First-principles data

compound & system & theory & remark & Cu 2p3/2 binding energy (referenced to the Fermi level, calibrated to one measured line) [eV] & Cu 2p3/2 relative binding energy (substrate line set to zero) [eV] & initial-state term of ΔE$_B$(Cu 2p3/2) relative to the substrate line [eV] & final-state (screening) contribution to the Cu 2p3/2 binding energy shift from the substrate line [eV] \\
\hline
Cu(100) (clean surface) & surface Cu atom (bonded to 8 Cu, and to C of the adsorbate; 0.1 Å above the adsorbate-free surface's top heavy atom; one of 3 alike) beside the adsorbed product of the step CoCp(CO)2 → Co(C5H5)(CO)* + CO*, coverage = 0.99/nm2 & r2SCAN ΔSCF on r2SCAN+rVV10 geometries & its lab check passed, but had no case like this; the product may have lower forms & 932.87 & 0.07 & 0.04 & 0.03 \\